| compound | symmetry | theory | remark | top optical phonon [cm-1] |
|---|---|---|---|---|
| Hf2SSe2Te | P3m1 | rVV10 | without LO-TO splitting | 276 |
| LaRh₂PtB | No. 123 | DFT-r2SCAN | without LO-TO splitting | 535 |